DFT-r2SCAN predicts that CsUNpO6 (space group Imma, orthorhombic) has a splitting between the top valence band and the next same-spin band of 0.40 eV. r²SCAN+U predicts that CaMn2O2(PO4)2 (space group Fddd, orthorhombic) has an average Bader volume of Ca of 11.9 Å^3, an average Bader volume of Mn of 6.8 Å^3, an average Bader volume of P of 2.7 Å^3 and an average Bader volume of O of 12.7 Å^3. DFT-r2SCAN predicts that Cd3PtO2(BO3)2 (space group C2/m, monoclinic) has a calculated direct gap E_g,dir with spin-orbit coupling included of 2.05 eV. DFT-r2SCAN predicts that ScIr5P (space group P4/mmm, tetragonal) has an occupation n_3d per Sc atom of 2.0, an E_F-referenced center of mass of the occupied Sc 3d partial DOS of -2.51 eV, an occupation n_5d per Ir atom of 7.9, an E_F-referenced center of mass of the occupied Ir 5d partial DOS of -2.94 eV, an occupation n_3p per P atom of 3.5 and an E_F-referenced center of mass of the occupied P 3p partial DOS of -6.14 eV. DFT-r2SCAN predicts that MnCu3Au3 (space group P63/m) has a mean net atomic charge of Mn from Bader analysis of 0.89 e, a mean net atomic charge of Cu from Bader analysis of 0.11 e and a mean net atomic charge of Au from Bader analysis of -0.41 e. DFT-r2SCAN predicts that SrCaPd5Ge2 (space group P4/mmm, tetragonal) has an occupation n_4d per Pd atom of 9.5, an E_F-referenced center of mass of the occupied Pd 4d partial DOS of -3.00 eV, an occupation n_4s per Ge atom of 1.4, an E_F-referenced center of mass of the occupied Ge 4s partial DOS of -9.29 eV, an occupation n_4p per Ge atom of 3.1 and an E_F-referenced center of mass of the occupied Ge 4p partial DOS of -3.49 eV. DFT-r2SCAN predicts that Mg4Ir7Sb6 (space group Im-3m, cubic) has a N(E_F) of 0.22 per eV per atom. r²SCAN+rVV10 shifted to the HSE06 gap gives Tl2NdTbS4 (space group P2/m) an index of refraction along b at a wavelength of 589 nm of 2.75, a refractive index along the a axis at 589 nm of 2.75 and a RI (λ = 589 nm, ⊥ ab plane) of 2.81. r²SCAN + spin-orbit coupling predicts that CsC2AsH6Se2 (space group C2/c, monoclinic) has a valence-band spin-splitting energy of 0.00 meV, a VB spin-splitting coefficient α of 0.00 eV Å, a spin splitting of the conduction band of 0.00 meV and a conduction band spin splitting parameter α_c of 0.00 eV Å. DFT-r2SCAN predicts that GeAs2O7 (space group P-1, triclinic) has a volume per atom of 13.0 Å³ per atom. DFT-r2SCAN gives Pd4Au3Zn (space group I4/mmm, tetragonal) a worst-axis ρ_0λ of 13.8 ×10⁻¹⁶ Ω m². r²SCAN+rVV10 predicts that the 121Sb Mössbauer spectrum of HgSn3SbP (space group P21/m) has an isomer shift at Sb nuclei (InSb standard) of -1.31 mm/s, a Sb quadrupole interaction eQV_zz of -0.49 mm/s, an electric field gradient (EFG) V_zz at antimony nuclei of 1.12 ×10²¹ V/m² and an asymmetry parameter η of the Sb EFG tensor of 0.09. DFT-r2SCAN gives Sr7In3N2 (space group Cmmm, orthorhombic) a N(E_F) of 0.50 per eV per atom. r²SCAN+U predicts that NiScF6 (space group R-3) has a calculated minimum direct energy gap of 1.93 eV. r²SCAN+rVV10 shifted to the HSE06 gap predicts that RaSrS2 (space group R-3m, rhombohedral) has a refractive index at 589 nm (E ⊥ c) of 2.17 and a refractive index for 589 nm light polarised parallel to the c-axis of 2.18. DFT-HSE06 gives LiNbBr6 (space group R-3, rhombohedral) a calculated band gap E_g of 2.07 eV. DFT-r2SCAN gives Ta5Mo2 (space group C2/m, monoclinic) a real dielectric function ε_1(633 nm) of -0.41 and an ε″(633 nm) of 20. r²SCAN+U gives MnGe2F6 (space group C2/c, monoclinic) a site-resolved magnetic moment (Mn) of 4.28 Bohr magnetons. r²SCAN+rVV10 gives CsTl2Sn2Cl7 (space group Imm2) an a-axis hole effective mass of 0.21 m_0 and a m*_h,∥c of 4.3 m_0. DFT-r2SCAN predicts that Hf3Ti2In (space group Cmmm, orthorhombic) (remark: metallic, and in good metals electrons carry most of the heat) has a K/μ of 2.86, a compressional wave velocity of 3.91 km s⁻¹, a transverse sound velocity of 1.91 km s⁻¹, an average acoustic velocity of 2.15 km s⁻¹, a Debye temperature (Θ_D) of 233 K and a glass limit of κ_lat of 0.57 W/m-K. DFT-r2SCAN predicts that Zr2Ir2Ge (space group C2/c, monoclinic) has a R at λ = 450 nm of 50 %, a R at λ = 550 nm of 50 %, a R at λ = 633 nm of 53 % and a R at λ = 650 nm of 53 %. r²SCAN+rVV10 gives La8SnBi5 (space group I-4, tetragonal) a worst-axis ρ_0λ of 61.6 ×10⁻¹⁶ Ω m² and a current spin polarisation P of 54 %. DFT-r2SCAN predicts that NaAlSbH (space group R-3m, rhombohedral) has an energy separation ΔE to the next valence band of 0.00 eV. r²SCAN+rVV10 shifted to the HSE06 gap gives LaCuPBr (space group R-3m, rhombohedral) a calculated optical absorption onset relative to E_g of 0.36 eV, a direct absorption edge (α = 10 μm⁻¹) of 2.22 eV, an absorption coefficient at 589 nm from direct transitions of 6.7 per μm and an ideal PCE at 0.5 μm absorber thickness (direct transitions only) of 20.3 %. DFT-r2SCAN gives Ti6MoPd (space group I4/mmm, tetragonal) a real dielectric function ε_1(633 nm) of 0.33 and an ε″(633 nm) of 24. DFT-r2SCAN gives Rh2Sn5 (space group C2/c) an average Bader volume of Rh of 20.5 Å^3 and an average Bader volume of Sn of 22.0 Å^3. r²SCAN+rVV10 predicts that Zr2BiSb (space group P63/mmc, hexagonal) has an interband ε_2 at 0.5 eV of 45, an interband ε_2 at 0.75 eV of 37, an interband ε_2 at 1 eV of 31, an interband ε_2 at 1.25 eV of 25, an interband ε_2 at 1.5 eV of 25 and an interband ε_2 at 2 eV of 15. DFT-r2SCAN gives Na3MnRh2S6 (space group C2/m, monoclinic) an electron effective mass m* of 6.70 m_0. DFT-r2SCAN gives MnRh2Cu (space group P4/mmm, tetragonal) an interband ε_2 at 0.5 eV of 90, an interband ε_2 at 0.75 eV of 53, an interband ε_2 at 1 eV of 44, an interband ε_2 at 1.25 eV of 34, an interband ε_2 at 1.5 eV of 25 and an interband ε_2 at 2 eV of 28. r²SCAN+rVV10 predicts that BaPdPtSb2 (space group I4/mmm) has an unscreened free-carrier plasma energy ħω_p of 3.78 eV, a smallest principal Drude plasma energy ħω_p of 2.49 eV, a lowest-energy plasmon of 12.30 eV, a solar absorptivity of the opaque material of 47 %, a T_vis of a 10 nm film of 34 % and a spectral width of the hyperbolic regime of 0.00 eV. r²SCAN+U gives SrHgNiF6 (space group P-31c, trigonal) an electron effective mass m_n* (density of states) of 0.51 m_0, a N_C (300 K) of 9.3e+18 per cm³, an energy difference from the first conduction band to the next with the same spin of 0.63 eV, an energy separation to the opposite-spin conduction band minimum of 0.04 eV, a hole eff. mass of 43 m_0 and a m*_DOS,h of 26 m_0. DFT-r2SCAN gives Ca2Mg2Ni15 (space group R-3m, rhombohedral) a saturation magnetisation μ_0M_s of 0.33 T and a spin polarization ratio at the Fermi level of -65 %.